Computed values

r²SCAN gives Au1 Rh1 Sc1 Zn1 (space group F4̄3m) a nearest neighbours (Rh–Zn) of 2.75 Å, a nearest neighbours (Sc–Au) of 2.75 Å and a nearest neighbours (Sc–Rh) of 2.75 Å.
r²SCAN predicts that Fe1 Pr1 Si2 (space group Cmcm) has a states at the Fermi level of 0.38 per eV per atom.